Calculated properties

## Hg2CuSrF8 [P-1, no. 2]
r²SCAN+U results
Cu 3d PDOS per atom integrated over occupied states: 9.1
DOS-weighted average of E − E_VBM over occupied Cu 3d states: -2.52 eV
Hg 5d PDOS per atom integrated over occupied states: 9.9
DOS-weighted average of E − E_VBM over occupied Hg 5d states: -3.53 eV
F 2p PDOS per atom integrated over occupied states: 5.7
DOS-weighted average of E − E_VBM over occupied F 2p states: -2.21 eV

## ZrGa2PbCl8 [P2/m, no. 10]
r²SCAN+rVV10 results
Pb 6s PDOS per atom integrated over occupied states: 2.0
DOS-weighted average of E − E_VBM over occupied Pb 6s states: -6.96 eV
Pb 6p PDOS per atom integrated over occupied states: 1.2
Ga 4s PDOS per atom integrated over occupied states: 1.9
DOS-weighted average of E − E_VBM over occupied Ga 4s states: -2.58 eV
Ga 4p PDOS per atom integrated over occupied states: 0.8

## C15H9NO3 [P21, no. 4]
r²SCAN+rVV10 results
C 2p PDOS per atom integrated over occupied states: 2.8
DOS-weighted average of E − E_VBM over occupied C 2p states: -4.33 eV
H 1s PDOS per atom integrated over occupied states: 0.7
DOS-weighted average of E − E_VBM over occupied H 1s states: -5.38 eV
O 2p PDOS per atom integrated over occupied states: 4.4
DOS-weighted average of E − E_VBM over occupied O 2p states: -3.32 eV

## Rh5ScCa2Si2 [P4/mbm, no. 127]
r²SCAN results
Sc 3d PDOS per atom integrated over occupied states: 1.7
normalized first moment of the occupied Sc 3d projected density of states about EF: -2.08 eV
Rh 4d PDOS per atom integrated over occupied states: 8.6
normalized first moment of the occupied Rh 4d projected density of states about EF: -2.63 eV
Si 3p PDOS per atom integrated over occupied states: 2.8
normalized first moment of the occupied Si 3p projected density of states about EF: -4.20 eV

## AgNdBaTe2Se [Cmcm, no. 63]
r²SCAN+rVV10 results
Ag 4d PDOS per atom integrated over occupied states: 9.8
DOS-weighted average of E − E_VBM over occupied Ag 4d states: -4.12 eV
Ba 5p PDOS per atom integrated over occupied states: 6.0
DOS-weighted average of E − E_VBM over occupied Ba 5p states: -13.23 eV
Nd 5d PDOS per atom integrated over occupied states: 2.0
Te 5s PDOS per atom integrated over occupied states: 1.8

## CuSrBaSi [R3m, no. 160]
r²SCAN+rVV10 results
Ba 5p PDOS per atom integrated over occupied states: 6.0
normalized first moment of the occupied Ba 5p projected density of states about EF: -14.07 eV
Cu 3d PDOS per atom integrated over occupied states: 9.8
normalized first moment of the occupied Cu 3d projected density of states about EF: -3.16 eV
Si 3p PDOS per atom integrated over occupied states: 4.0
normalized first moment of the occupied Si 3p projected density of states about EF: -1.95 eV

## Ag3PuF8 [C2/m]
r²SCAN+U results
F 2p PDOS per atom integrated over occupied states: 5.6
normalized first moment of the occupied F 2p projected density of states about EF: -3.90 eV

## Zn2LaSr2As4 [C2/m, no. 12]
r²SCAN+rVV10 results
La 5d PDOS per atom integrated over occupied states: 2.2
La 4f PDOS per atom integrated over occupied states: 0.2
normalized first moment of the occupied La 4f projected density of states about EF: -1.71 eV
Zn 3d PDOS per atom integrated over occupied states: 10
normalized first moment of the occupied Zn 3d projected density of states about EF: -7.63 eV
As 4s PDOS per atom integrated over occupied states: 1.7

## Mn3YB2 [P6/mmm, no. 191]
r²SCAN results
Y 4d PDOS per atom integrated over occupied states: 2.2
normalized first moment of the occupied Y 4d projected density of states about EF: -2.43 eV
Mn 3d PDOS per atom integrated over occupied states: 5.7
normalized first moment of the occupied Mn 3d projected density of states about EF: -2.32 eV
B 2p PDOS per atom integrated over occupied states: 2.7
normalized first moment of the occupied B 2p projected density of states about EF: -3.19 eV

## Ga4Rh5Mg [P4/mmm, no. 123]
r²SCAN results
Rh 4d PDOS per atom integrated over occupied states: 8.5
normalized first moment of the occupied Rh 4d projected density of states about EF: -2.91 eV
Ga 4s PDOS per atom integrated over occupied states: 1.0
normalized first moment of the occupied Ga 4s projected density of states about EF: -8.04 eV
Ga 4p PDOS per atom integrated over occupied states: 2.1
normalized first moment of the occupied Ga 4p projected density of states about EF: -4.63 eV

## CoCaNaF6 [C2, no. 5]
r²SCAN+U results
Co 3d PDOS per atom integrated over occupied states: 6.6
DOS-weighted average of E − E_VBM over occupied Co 3d states: -4.29 eV
F 2p PDOS per atom integrated over occupied states: 5.7
DOS-weighted average of E − E_VBM over occupied F 2p states: -2.00 eV

## SnGaPdIrSr [P4/nmm, no. 129]
r²SCAN results
Ir 5d PDOS per atom integrated over occupied states: 8.2
normalized first moment of the occupied Ir 5d projected density of states about EF: -2.57 eV
Pd 4d PDOS per atom integrated over occupied states: 9.4
normalized first moment of the occupied Pd 4d projected density of states about EF: -3.48 eV
Ga 4s PDOS per atom integrated over occupied states: 1.3
normalized first moment of the occupied Ga 4s projected density of states about EF: -6.34 eV